Formula  Space group  Functional  Volume [Å3/atom]
Ba2AlNbO6  #225  PET-OMat-S (machine-learned potential)  13.1
LaScAl2  #123  BEEF-vdW  23.3